DFT (PBEsol) run on Bi2O2Te [I4/mmm] finished: density of states within about 0.4 eV of the Fermi level = 0.074 states/eV per atom
r2SCAN meta-GGA run on cesium rubidium vanadium nitride (CsRbV2N4) [F-43m] finished: mean electron effective mass = 0.26 m_e